Calculated properties

CHC_ads on rhodium (211); rev-vdW-DF2; shortest bond from adsorbate C to surface Rh: 2.01 Å; C-C bond length within the adsorbate: 1.41 Å; C-H bond length within the adsorbate: 1.10 Å
CH3C(CH)CH2 adsorbed on the Al/Rh termination of RhAl(110); rev-vdW-DF2; shortest bond from adsorbate C to surface Rh: 2.11 Å; shortest bond from adsorbate C to surface Al: 2.17 Å; longest C-C bond length within the adsorbate: 1.51 Å